Computed values

LaFe3B4O12 (R32) | DFT-r2SCAN (remark: not the ground state; doubtful) | average electron effective mass 7.86 m_e
GeO2 (I-4m2, #119) | PBEsol+D3(BJ) | average electron effective mass 0.51 m_e